amorphous In-Ga-Zn oxide (In:Ga:Zn = 10:1:1), O atom (neighbours In at 2.14 Å (which has 5 O), In at 2.17 Å (5 O), In at 2.22 Å (5 O), In at 2.31 Å (6 O); 2.76 Å from the defect) at an O vacancy holding one H (charge +1; as H on metal; the missing O was bonded to 2 In and 1 Ga; nearest metals Ga at 2.0 Å, In at 2.4 Å, In at 2.7 Å, In at 3.1 Å and In at 3.3 Å) by HSE06 ΔSCF on r2SCAN geometries (remark: not checked against measurements; a learned potential made the glass; without the cell's charged background, about 0.2 eV higher per unit of positive charge) => oxygen 1s core-level binding energy minus its mean value in the film without defects 0.28 eV
a-InGaZnO4 obtained at a quenching rate of 3 K ps⁻¹, In atom (bonded to 5 O at 2.05 to 2.18 Å), defect-free, melt-quenched sample 3 by HSE06 on r2SCAN geometries (remark: such values missed their lab check, which had only other elements; a learned potential made the glass) => QCC C_Q for In-115 157 MHz
a-HfO2 slab with 6.7 surface OH per nm², H2O adsorbed on a full inhibitor layer of bis(dimethylamino)dimethylsilane (bound by SiMe2(NMe2)2 + H* → SiC4H12N* + C2H7N; 1.7 per nm²), 1.19 nm² of surface per supercell by r2SCAN+rVV10 (remark: one patch of a glass that a learned potential made) => d(H_ads–O_surf), shortest 1.76 Å, d(O_ads–H_surf), shortest 1.80 Å, net QTAIM (Bader) charge of the adsorbed species -0.01 e
amorphous Al2O3 with 7.2 OH per nm², reaction O-[C4H12NSi]* + MoOCl4 → O-MoOCl3* + [C4H12NSi]Cl at a full inhibitor layer of bis(dimethylamino)dimethylsilane (bound by SiMe2(NMe2)2 + H* → SiC4H12N* + C2H7N; 1.8 per nm²), less one molecule per cell,, 1.11 nm² cell, gas at 10 Pa by transition-state theory on rev-vdW-DF2//r2SCAN+rVV10 (remark: not checked against measurements; an unconfirmed saddle; one patch of a glass that a learned potential made; other bonds change too; the slab has a lower form; with estimated vibrations) => log10 of the rate constant from the adsorbed state in s⁻¹ at 400 °C 9.9
Al in place of N in the a-Al2O3 stack between TiN(001) electrodes, N = 8.6×10¹³ cm⁻², 1.8 Å from the electrode's outermost plane at interface 1, site with 1 Al and 5 Ti bonds by r2SCAN meta-GGA (remark: one site in one model; the defect moves or rebonds away from this site) => shortest bond length of the Al atom, to O 1.83 Å, atoms-in-molecules (AIM) net charge on the aluminum atom 1.24 e
hydroxylated monoclinic ZrO2(-111), with 4.5 bridging OH per nm², tetrakis(dimethylamido)hafnium adsorbed on a full inhibitor layer of butylphosphonic acid (bound by BuPO3H2 + OH* → PC4H10O3* + H2O; 4.5 per nm²), 1.33 nm² cell, gas at 10 Pa by transition-state theory on HSE06-D3(BJ)//r2SCAN+rVV10 (remark: not checked against measurements; the reference layer relaxed to a lower form; with estimated vibrations) => log₁₀ of the equilibrium fractional surface coverage of the undissociated molecule at 250 °C, reactions excluded -9.0
wurtzite GaN with zirconium substituted on 18.8% of cation sites and a compensating cation-vacancy concentration of 6.25% of cation sites, fully relaxed, single Ga36Zr9N48 SQS, single domain by r2SCAN+rVV10 (remark: not checked against measurements) => e33 0.64 C/m², e31 -0.21 C/m², e15 -0.38 C/m², e31,f -0.43 C/m²
aqueous Si–Si hydrolysis of the silicon model cluster Si(SiH3)2(OH)–SiH3, no further explicit waters, etchant at 1 mol/L, direct path with no adduct by ωB97M-V/C-PCM//B3LYP-D4 (remark: this method missed its lab check) => Gibbs energy of the transition state relative to the separated reactants (Si-O forms, Si-Si breaks and H transfer, 25 °C) 149.4 kJ/mol, free energy of the product complex with respect to the isolated reactants at 25 °C -74.5 kJ mol⁻¹